With DD-r2SCANH, we obtain for cubic potassium cadmium trifluoride (Pm-3m, #221) a strong-absorption onset (α = 10 μm⁻¹) of 10.17 eV, a reflectivity at 589 nm of 2.322 %, a real part of the complex refractive index at 589 nm of 1.359, an imaginary part of the refractive index at 589 nm of 0.000, a real part of the complex refractive index at 193 nm of 1.409 and an imaginary part of the refractive index at 193 nm of 0.000. In the lab, KCdF3 (Pnma) shows a refractive index of 1.46 (at 589 nm).
Calculations on InPS3 (Immm, #71) with r²SCAN yield a strong-absorption onset (α = 10 μm⁻¹) of 2.893 eV, a reflectivity at 589 nm of 25.64 %, a real part of the complex refractive index at 589 nm of 3.048, an imaginary part of the refractive index at 589 nm of 0.091, a real part of the complex refractive index at 193 nm of 1.753 and an imaginary part of the refractive index at 193 nm of 1.649.